First-principles data

We ran PBE+D3(BJ) on the (010) surface of CdP2 [Pna21] (11.0 Å film) (remark: doubtful: it includes the strain energy of another functional's geometry) and found that its surface energy γ is 0.9 J m-2.